{"compound": "Zn5Se4S", "space_group": "R3m, no. 160", "method": "r2SCAN", "remark": "signs depend on the cell's orientation", "EO coefficient r33 [pm/V]": 2.70, "EO coefficient r22 [pm/V]": -1.90, "EO coefficient r51 [pm/V]": -1.30, "EO coefficient r13 [pm/V]": -1.29}
{"compound": "SnAg2BaS4", "space_group": "I222, no. 23", "method": "r2SCAN", "remark": "signs depend on the cell's orientation", "EO coefficient r41 [pm/V]": 5.21, "EO coefficient r52 [pm/V]": 4.34, "EO coefficient r63 [pm/V]": 2.60}